When SrSnV2O8 (space group C2/c, no. 15) is calculated with r2SCAN, the energy separation between the two highest valence bands is 0.00 eV.

When the 151Eu Mössbauer spectrum of CaEuFeSbO6 (space group Pm) is calculated with r2SCAN, the average isomer shift relative to EuF3 is -7.7 mm/s.

When Sr2CuIn3 (space group Cm, no. 8) is calculated with r2SCAN, the EFG tensor eigenvalue V_zz for Cu is 1.83 ×10²¹ V/m², the quadrupole asymmetry parameter for copper is 0.11, the absolute value of the nuclear quadrupole coupling constant of copper is 9.76 MHz and the Cu NQR frequency ν_NQR (highest line) is 4.89 MHz.

We ran r2SCAN on Sr5InAl5 (space group P-6m2, no. 187) and found that its elastic constant C11 is 69.1 GPa, its elastic constant C12 is 19.0 GPa, its elastic constant C13 is 19.6 GPa, its elastic constant C33 is 73.0 GPa and its elastic constant C44 is 17.4 GPa.

When Mg6IrGa2 (space group P-62m, no. 189) is calculated with r2SCAN, the unscreened Drude plasma frequency ħω_p is 5.00 eV, the minimum unscreened ħω_p over polarizations is 4.71 eV, the lowest volume plasmon energy E_p is 12.41 eV, the plasmonic FOM (−Re ε/Im ε) at 633 nm is 0.46, the solar absorptance α_s (opaque) is 29 % and the visible transmittance T_vis at a film thickness of 10 nm is 19 %.

When OsCl2F2 (space group Cmmm, no. 65) is calculated with r2SCAN+rVV10, the electron effective mass along the b axis is 3.1 m₀, the effective mass of electrons along the crystallographic a axis is 4.8 m₀ and the electron effective mass along c is 14 m₀.

When La2MgAlN (space group P4/mmm, no. 123) is calculated with r2SCAN, the ω_p is 2.25 eV, the root-mean-square Fermi velocity is 4.20 ×10⁵ m/s, the interconnect figure of merit ρλ is 42.6 ×10⁻¹⁶ Ω m², the minimum plasma frequency is 2.12 eV, the maximum plasma frequency is 2.48 eV and the ρ_0λ along the best axis is 37.2 ×10⁻¹⁶ Ω m².

When CsBaMnO4 (space group Pnma, no. 62) is calculated with r2SCAN+U, the electron effective mass along the b axis is 1.6 m₀, the electron effective mass along c is 5.2 m₀ and the effective mass of electrons along the crystallographic a axis is 23 m₀.

When Y2Sc3 (space group I4/mmm, no. 139) is calculated with r2SCAN, the Im ε_inter at ħω = 0.5 eV is 61, the Im ε_inter at ħω = 0.75 eV is 41, the Im ε_inter at ħω = 1 eV is 31, the Im ε_inter at ħω = 1.25 eV is 28, the Im ε_inter at ħω = 1.5 eV is 21 and the Im ε_inter at ħω = 2 eV is 12.

When C2H7MnO8P (space group P21/c) is calculated with r2SCAN+U+rVV10, the elastic constant C44 is 24.9 GPa, the elastic constant C55 is 24.2 GPa, the elastic constant C66 is 17.6 GPa, the elastic constant C15 is 6.8 GPa, the elastic constant C25 is 9.6 GPa and the elastic constant C35 is 21.7 GPa.

When Y3Sb (space group P4_2/n, no. 86) is calculated with r2SCAN+rVV10, the first-neighbor distance r(Y–Sb) is 3.12 Å.

We ran r2SCAN on ordered Ba0.75Ca0.25 (space group Immm, no. 71) and found that its ρλ figure of merit along the worst transport axis is 185 ×10⁻¹⁶ Ω m².

We ran r2SCAN on Au4Sb (space group I4/m, no. 87) and found that its Au 5d partial density of states at the Fermi level per eV per Au atom is 0.079, its Sb 5s partial density of states at the Fermi level per eV per Sb atom is 0.039 and its Sb 5p partial density of states at the Fermi level per eV per Sb atom is 0.41.

We ran r2SCAN on Zr3Fe (space group C2/m) and found that its ω_p is 2.40 eV, its root-mean-square Fermi velocity is 2.19 ×10⁵ m/s, its interconnect figure of merit ρλ is 20.3 ×10⁻¹⁶ Ω m², its minimum plasma frequency is 1.53 eV, its maximum plasma frequency is 3.45 eV and its ρ_0λ along the best axis is 10.7 ×10⁻¹⁶ Ω m².

We ran r2SCAN on Pd4AgAu4 (space group I4/mmm, no. 139) and found that its Pd 4d partial density of states at the Fermi level per eV per Pd atom is 0.67, its Ag 4d partial density of states at the Fermi level per eV per Ag atom is 0.044 and its Au 5d partial density of states at the Fermi level per eV per Au atom is 0.13.

When K3Bi3PuS8 (space group R-3m, no. 166) is calculated with r2SCAN+rVV10, the EFG tensor eigenvalue V_zz for K is -1.57 ×10²¹ V/m², the quadrupole asymmetry parameter for potassium is 0.26, the absolute value of the nuclear quadrupole coupling constant of potassium is 2.29 MHz, the K NQR frequency ν_NQR (highest line) is 1.16 MHz, the EFG tensor eigenvalue V_zz for Bi is 5.11 ×10²¹ V/m² and the quadrupole asymmetry parameter for bismuth is 0.95.

When Sc2AuZn16 (space group R3m) is calculated with r2SCAN, the real permittivity ε′ at 633 nm is 2.0 and the imaginary dielectric function ε_2(633 nm) is 23.

We ran r2SCAN on MgBeH4 (space group I4_1/amd, no. 141) and found that its absolute value of the nuclear quadrupole coupling constant of beryllium is 0.228 MHz, its Be NQR frequency ν_NQR (highest line) is 0.114 MHz, its EFG tensor eigenvalue V_zz for H is 1.05 ×10²¹ V/m², its quadrupole asymmetry parameter for hydrogen is 0.43, its absolute value of the nuclear quadrupole coupling constant of hydrogen is 0.073 MHz and its H NQR frequency ν_NQR (highest line) is 0.062 MHz.

When K3Sr(PO4)2 (space group C2/m) is calculated with r2SCAN, the E_f is -2.52 eV per atom.

When Sr4Bi2S (space group Cmce, no. 64) is calculated with r2SCAN+rVV10, the absolute value of the nuclear quadrupole coupling constant of sulfur is 6.11 MHz and the S NQR frequency ν_NQR (highest line) is 3.16 MHz.

We ran r2SCAN on CuScSnSe3 (space group Pnma, no. 62) and found that its Cu 3d orbital occupancy per atom is 9.7, its barycentre of the filled part of the Cu 3d band referenced to the valence band edge E_v is -1.99 eV, its Sc 3d orbital occupancy per atom is 1.7, its Sn 5s orbital occupancy per atom is 1.9, its barycentre of the filled part of the Sn 5s band referenced to the valence band edge E_v is -5.69 eV and its Sn 5p orbital occupancy per atom is 1.7.

When YScPd2Al4 (space group Amm2, no. 38) is calculated with r2SCAN, the density of states at the Fermi level is 0.43 per eV per atom.

We ran r2SCAN on TiNb2Zn (space group P4mm) and found that its shear modulus is 48.1 GPa, its Young's modulus is 129 GPa, its negative ratio of transverse to axial strain is 0.34, its theoretical density is 7.41 g/cm^3, its bulk modulus B is 133 GPa and its universal elastic anisotropy (A_U) is 0.28.

When CsLiPuBr6 (space group P-31c, no. 163) is calculated with r2SCAN+rVV10, the m* of holes parallel to the (001) plane is 2.6 m₀.